- bare Ru(0001), Si atom (bonded to 2 H and 2 N) of intact adsorbed SiH2(NHtBu)2, coverage 0.63 per nm²: PBEsol ΔSCF on r²SCAN+rVV10 geometries (remark: not checked against measurements; at best metastable, as a reacted form is lower) core-level Si 2p3/2 binding-energy shift (relative to Si bonded to 2 H and 2 N in gaseous SiH2(NHtBu)2, after adding the adsorbate-free surface's work function) -0.29 eV